{"compound": "HfZrO4", "space_group": "P-4m2", "system": "point defect N_O (next to 2 Zr), 1 in every 16 substituted", "method": "DFT (PBEsol)", "total spin moment per cell [Bohr magnetons]": 1, "maximum atom-resolved spin moment [Bohr magnetons]": 0.503}
{"compound": "(1 1 0) TiNiCu surface", "space_group": "I4mm", "system": "6.6 Å thick layer", "method": "DFT (PBEsol)", "E_vac − E_F [eV]": 4.55}
{"compound": "MgCdS2", "space_group": "R3m", "system": "point defect Cl_S (next to 1 Cd and 3 Mg), 1 in every 14 substituted", "method": "SCAN", "calculated largest gap near E_F [eV]": 2.223, "calculated energy of the lowest unoccupied state relative to the highest occupied state [eV]": 0.000}
{"compound": "PdFe", "space_group": "R-3m", "system": "point defect Mn_Fe, Mn doping level: 25%", "method": "DFT (PBE)", "D(E) averaged from about 0.4 eV below to about 0.4 eV above E_F [states/eV per atom]": 0.994, "DOS spin polarization near E_F [%]": -63.79, "total spin moment per cell [Bohr magnetons]": 13.6, "maximum atom-resolved spin moment [Bohr magnetons]": 3.630}
{"compound": "Ca2Ni6P5", "space_group": "I4/mmm", "method": "revTPSS", "D(E) averaged from about 0.4 eV below to about 0.4 eV above E_F [states/eV per atom]": 0.546}
{"compound": "NbW3Se2S2Te4", "space_group": "Pm", "method": "optB88-vdW", "cell volume per atom [Å³/atom]": 23.9}
{"compound": "Y2ScInN4", "space_group": "I-4m2", "system": "(100) surface, 9.6 Å film", "method": "MACE-MPA-0 (machine-learned potential)", "specific surface energy [J/m²]": 0.90}
{"compound": "CoNiSi4", "space_group": "P4/mmm", "system": "point defect Mn_Co, 1 in every 4 substituted", "method": "DFT (LDA)", "remark": "doubtful: it includes the strain energy of another functional's geometry", "substitutional energy [eV]": 1.19}
{"compound": "(1 1 0) Na2HgO2 surface", "space_group": "I4/mmm", "system": "9.8 Å thick layer", "method": "DFT (PBE)", "CBM depth below vacuum [eV]": 3.00}
{"compound": "Ca3Zn6As3BiP2", "space_group": "P31m", "method": "DFT (PBE)", "cell volume per atom [Å³/atom]": 21.8}
{"compound": "MnFe2Pd2Ni7", "space_group": "Pm", "system": "Al substituting for Ni (site 5 of 7), 7.14% Al", "method": "DFT (PBE)", "a [angstrom]": 5.223, "unit cell dimension b [angstrom]": 3.588, "lattice parameter c [angstrom]": 8.234, "average bond length at the dopant site (12 nearest neighbors) [angstrom]": 2.597, "relative change in volume per atom [%]": 0.981}
{"compound": "WSiC2", "space_group": "R3m", "system": "(11-20) surface, 4.7 Å film", "method": "DFT (PBEsol)", "E_vac − E_F [eV]": 4.72}
{"compound": "Mg4Se3S", "space_group": "Pm-3m", "method": "DFT (LDA)", "MgS–MgSe mixing energy (Fm-3m endmembers as reference) [meV atom⁻¹]": 15.88}
{"compound": "HfTiSe2Te2", "space_group": "P2/m", "system": "two-dimensional (2D) nanosheet, 1-layer-thick film", "method": "PBE+D3(BJ)", "cleavage energy E_cl [J/m²]": 0.51}
{"compound": "PtPdNi2Si3Ge", "space_group": "Pm", "method": "DFT (PBE)", "remark": "doubtful: it includes the strain energy of another functional's geometry", "PtPdNi2Ge4–PtPdNi2Si4 mixing energy (Pm endmembers as reference) [meV atom⁻¹]": 2.465}
{"compound": "MgZnSnGeO6", "space_group": "R3", "method": "PBE+D3(BJ)", "remark": "doubtful: it includes the strain energy of another functional's geometry", "formation energy from the elements [eV/atom]": -1.89}
{"compound": "(0 0 1) SnGeSi surface", "space_group": "C2/m", "system": "5.3 Å thick hydrogen-passivated film", "method": "hybrid DFT (HSE06)", "valence band maximum below the vacuum level [eV]": 5.34}
{"compound": "theta-CuGa2", "space_group": "P4/mmm", "method": "DFT (LDA)", "D(E) averaged from about 0.2 eV below to about 0.2 eV above E_F [states/eV per atom]": 0.249, "average v_F [10⁵ m/s]": 11.65}
{"compound": "ScTeCl", "system": "point defect Si_Sc in a sheet, doped with 14.3% silicon, biaxially strained in-plane by +1%", "method": "DFT (PBEsol)", "thickness d from the bottommost to the topmost atom [angstrom]": 3.197, "average bond length at the dopant site (6 nearest neighbors) [angstrom]": 2.975, "relative variation of the area per atom [%]": 0.000}
{"compound": "Al3BN4", "space_group": "P-6m2", "method": "rVV10", "cell volume per atom [Å³/atom]": 12.5}
{"compound": "Ti3Cr2N5", "space_group": "C2/m", "method": "DFT (PBEsol)", "DOS spin polarization near E_F [%]": -3.53, "maximum atom-resolved spin moment [Bohr magnetons]": 1.978}
{"compound": "(11-20) SnGeSeTe surface", "space_group": "R3m", "system": "10.6 Å thick layer", "method": "vdW-DF-C09", "calculated electronic band gap [eV]": 0.60}
{"compound": "chalcopyrite BeGeAs2", "method": "PET-OMat-S (machine-learned potential)", "formation energy from the elements [eV/atom]": -0.18}
{"compound": "GeSiO4", "space_group": "Cmmm", "system": "point defect Al_Si, -1.5% biaxial strain in the (001) plane ({001} in the parent tetragonal cell), 1/8 doping", "method": "DFT (PBEsol)", "a [angstrom]": 5.971, "unit cell dimension b [angstrom]": 6.037, "lattice parameter c [angstrom]": 2.823, "average bond length at the dopant site (6 nearest neighbors) [angstrom]": 1.869, "relative change in volume per atom [%]": 0.539}
{"compound": "moganite (SiO2)", "system": "(0 0 1) surface plane, 10.3 Å thick layer", "method": "HSE06@PBE", "CBM depth below vacuum [eV]": 4.09, "measured": "SiO2 (amorphous): electron affinity = 0.9 eV (300 K, approximate)"}
{"compound": "6H-SiC", "system": "point defect Si_C[0] (site 2 of 3), carbon-rich, 48 atoms/cell", "method": "PW91", "remark": "doubtful: it includes the strain energy of another functional's geometry", "formation energy E_f [eV]": 5.54}
{"compound": "(11-20) CrSi surface", "space_group": "P63/mmc", "system": "4.2 Å thick layer", "method": "DFT (PBE)", "avg. NN distance r_NN [angstrom]": 2.336, "geometric slab thickness excluding atomic radii [angstrom]": 2.421, "shortest interatomic distance [angstrom]": 2.336}
{"compound": "1T-SnSSe", "system": "two-dimensional (2D) nanosheet, 2-layer", "method": "r²SCAN+rVV10", "remark": "doubtful", "valence band maximum below the vacuum level [eV]": 6.70}
{"compound": "(1 1 0) LiAlH4 surface", "space_group": "P-43m", "system": "5.7 Å thick layer", "method": "DFT (LDA)", "valence band maximum below the vacuum level [eV]": 7.09}
{"compound": "TiSiO4", "space_group": "C2", "method": "MACE-MPA-0 (machine-learned potential)", "formation energy from the elements [eV/atom]": -3.06}
{"compound": "MgZn5O6", "space_group": "P3m1", "system": "point defect Cl_O (site 1 of 6), 1 in every 24 substituted", "method": "DFT (PBE)", "calculated largest gap near E_F [eV]": 0.606, "calculated energy of the lowest unoccupied state relative to the highest occupied state [eV]": 0.000}
{"compound": "Mg6SeTe5", "space_group": "P-3m1", "method": "DFT (PBEsol)", "cell volume per atom [Å³/atom]": 24.8}